## AlGaNP in R3m, under 6 GPa pressure
PBEsol results
remark: without LO-TO splitting
maximum zone-center phonon frequency (no LO-TO splitting): 698 cm-1

## AlGa4YN6 in P3m1
r2SCAN results
remark: without LO-TO splitting
maximum zone-center phonon frequency (no LO-TO splitting): 780 cm-1